{"compound": "scandium nitride", "space_group": "#194", "method": "DFT (PBE)", "ΔE relative to the B1 phase [meV atom⁻¹]": 336.8}
{"compound": "lanthanum arsenide", "space_group": "#216", "method": "PET-OMAD-S (machine-learned potential)", "ΔE relative to the B1 phase [meV atom⁻¹]": 510.4}
{"compound": "germanium telluride", "space_group": "#216", "method": "DFT (r2SCAN)", "ΔE relative to the B1 phase [meV atom⁻¹]": 277.5}
{"compound": "h-magnesium oxide", "space_group": "#194", "method": "rSCAN", "ΔE relative to the B1 phase [meV atom⁻¹]": 61.92}
{"compound": "sodium iodide", "space_group": "#65", "method": "LDA (VWN)", "remark": "doubtful: it includes the strain energy of another functional's geometry", "ΔE relative to the B1 phase [meV atom⁻¹]": 133.1}
{"compound": "TaC", "space_group": "P63/mmc", "system": "started as NiAs type", "method": "DFT (PBE)", "remark": "doubtful: it includes the strain energy of another functional's geometry", "ΔE relative to the B1 phase [meV atom⁻¹]": 349.1}
{"compound": "VC", "space_group": "P63/mmc", "system": "started as wurtzite", "method": "GFN1-xTB (tight binding)", "ΔE relative to the B1 phase [meV atom⁻¹]": 331.5}
{"compound": "tin telluride", "space_group": "#194", "system": "initial structure: wurtzite", "method": "DFT (LDA)", "ΔE relative to the B1 phase [meV atom⁻¹]": 193.3}
{"compound": "CdSe", "space_group": "P63/mmc", "method": "SevenNet-0 (machine-learned potential)", "remark": "doubtful: it includes the strain energy of another functional's geometry", "ΔE relative to the B1 phase [meV atom⁻¹]": 28.42}
{"compound": "CsCl-type indium monotelluride", "method": "PBE+D3", "ΔE relative to the B1 phase [meV atom⁻¹]": 262.4}
{"compound": "germanium monosulfide", "space_group": "#186", "method": "DFT (r2SCAN)", "ΔE relative to the B1 phase [meV atom⁻¹]": 124.0}
{"compound": "LiCl", "space_group": "F-43m", "method": "DFT (r2SCAN)", "ΔE relative to the B1 phase [meV atom⁻¹]": 8.39}
{"compound": "potassium chloride", "space_group": "#194", "method": "PET-OMAD-S (machine-learned potential)", "ΔE relative to the B1 phase [meV atom⁻¹]": 49.78}
{"compound": "aluminum nitride", "space_group": "#194", "method": "PET-MAD-S 1.6 (machine-learned potential)", "ΔE relative to the B1 phase [meV atom⁻¹]": 150.6}
{"compound": "rock-salt AgCl", "space_group": "Fm-3m", "system": "started as P21/m", "method": "WC", "ΔE relative to the B1 phase [meV atom⁻¹]": 0.00}
{"compound": "SrO", "space_group": "P63/mmc", "system": "started as wurtzite", "method": "TPSS", "ΔE relative to the B1 phase [meV atom⁻¹]": 65.53}
{"compound": "lead selenide", "space_group": "#63", "method": "DFT (r2SCAN)", "remark": "doubtful: it includes the strain energy of another functional's geometry", "ΔE relative to the B1 phase [meV atom⁻¹]": 44.98}
{"compound": "calcium telluride", "space_group": "#221", "method": "DFT (PBEsol)", "ΔE relative to the B1 phase [meV atom⁻¹]": 289.9}
{"compound": "vanadium nitride", "space_group": "#194", "method": "PET-OMat-S (machine-learned potential)", "ΔE relative to the B1 phase [meV atom⁻¹]": -64.35}
{"compound": "WC-type niobium nitride", "space_group": "#187", "method": "WC", "remark": "doubtful: it includes the strain energy of another functional's geometry", "ΔE relative to the B1 phase [meV atom⁻¹]": -167.9}
{"compound": "alpha-germanium selenide", "method": "vdW-DF-cx", "ΔE relative to the B1 phase [meV atom⁻¹]": 6.83}
{"compound": "rock-salt iron(II) oxide", "system": "initially R-3m", "method": "DFT (PBE)", "remark": "doubtful: it includes the strain energy of another functional's geometry", "ΔE relative to the B1 phase [meV atom⁻¹]": 0.01}
{"compound": "vanadium monoselenide", "space_group": "#186", "method": "PW91", "remark": "doubtful: it includes the strain energy of another functional's geometry", "ΔE relative to the B1 phase [meV atom⁻¹]": 54.87}
{"compound": "scandium arsenide", "space_group": "#216", "method": "MACE-MPA-0 (machine-learned potential)", "ΔE relative to the B1 phase [meV atom⁻¹]": 482.7}